Computed values

Sr₂Ba₂Mg₂P₂BiSb in Cm by DFT (PBEsol) -> avg. 1NN shell distance (Ba site) 3.113 Å